PBEsol gives YSc2In3S6 (C2/m) a harmonic average of the effective mass of holes over crystal directions of 0.259 m₀, an isotropic shear modulus μ (Hill approximation) of 29.59 GPa, a Young's modulus (Voigt–Reuss–Hill average) of 74.60 GPa, a ν_VRH of 0.260 and a v_L (polycrystal) of 4.559 km s⁻¹.

HSE06 gives In2GaPAs2 (I-4m2) an average electron effective mass of 0.05 m₀.

HSE06 predicts that MgScNO (P4/mmm) has a formation energy per atom of -2.41 eV/atom.

PET-OMAD-S (machine-learned potential) predicts that Hf2SnSb3 (P-4m2) has a bulk modulus B_0 of 92 GPa.